DFT results

At the r2SCAN level, rhombohedral In2Zn2O5 [R3m] shows a ΔHf of -1.66 eV per atom. According to r2SCAN, a (001)-oriented surface of monoclinic SnLa2Te [C2/c] (remark: on (001), next to La) has a dissociation barrier of adsorbed H2 (r2SCAN) of 0.39 eV, a r2SCAN H2(g) dissociative chemisorption barrier of 0.229 eV and a r2SCAN TS energy for H2 dissociation relative to the gas-phase molecule and clean surface of 0.23 eV. At the a search for hops corrected in HSE06 (with a learned potential, which alone relaxed some or all structures) level, tetragonal ZrGeO4 [I41/a] shows an Em (H_i, 3D, HSE06) of 0.548 eV. According to r2SCAN, hexagonal Al72ZrLa23 [P-6m2] has a ΔHf of -0.47 eV per atom. According to HSE06, SbB3O6 [C2] has a mean atomic volume of 11.4 Å3/atom. According to r2SCAN, tetragonal Ti2GeO6 [P42/mnm] has a net magnetic moment μ of 0.00 μ_B/atom. At the r2SCAN+U level, V_{O}^× in monoclinic Co2Li4Si3O10 [C2/c] (oxygen-rich environment) shows a formation enthalpy of 5.50 eV. At the GW (G0W0 from r2SCAN) level, rhombohedral TaNaN2 [R-3m] (start: r²SCAN) shows a theoretical bandgap of 2.30 eV.